First-principles data

OH⁻ attack on a SiF₃-NHCH₃ cluster representing SiCN with Si–N bond rupture in aqueous medium, 3 extra explicit H2O, [etchant] = 1 M, associative alternative to the lowest pathway found
functional: PBE0-D3(BJ)/SMD//B3LYP-D4
remark: this method missed its lab check; ωB97M-V's Si-N barriers are far below those from measured etch rates
Gibbs free energy barrier at 25 °C (largest rise from the reactants or any preceding minimum): 41.3 kJ/mol

cleavage of SiH(NH₂)₂-H at its Si-H bond by the OH⁻ anion in water, a cluster model of hydrogen-rich nitride or polysilazane, 3 extra explicit H2O, [etchant] = 1 M, associative pathway
functional: LC-ωPBE-D3(BJ)/SMD//B3LYP-D4
remark: this method missed its lab check
Gibbs free energy barrier at 25 °C (largest rise from the reactants or any preceding minimum): 62.2 kJ/mol
log10 of the per-bond transition state theory rate in s⁻¹ at 25 °C in 1 M etchant: 1.9